formula & case & functional & remark & Bader charge on the reacting Ga atom in the transition state [e] & Bader charge on the reacting N atom in the transition state [e] & Bader charge on the reacting H atom in the transition state [e] & Bader charge on the reacting O atom in the transition state [e] \\
\hline
N-adatom-decorated GaN(0001)-(2×2) covered with H apart from the reacting site & reaction OH* + H* → H2O(g) (recombinative desorption) at an adatom and the nearest rest atom (N-H and Ga-OH), 1.05 nm² cell & r²SCAN+rVV10 & the saddle may be that of another motion & 1.70 & -1.49 & 0.61 & -1.19 \\